Q: What does LDA give for O8 Si2 Ti1 Zr1 (No. 143) (remark: doubtful: it includes the strain energy of another functional's geometry)?
A: The enthalpy of mixing ΔH_mix from the P321 end members ZrSiO4 and TiSiO4 is -4.733 meV per atom.